First-principles data

Formula & Symmetry & Theory & Volume [Å³ per atom] \\
\hline
InO₂Sc & Ima2 & DFT-r2SCAN & 16.8 \\
H₂Hf₂Pd & I4/mmm & PET-MAD-S 1.6 (machine-learned potential) & 12.4 \\
Br₄CaK₂ & C2/m & DFT-r2SCAN & 33.8 \\
InS₄Se₄Ta₄ & F4̄3m & DFT-r2SCAN & 22.1 \\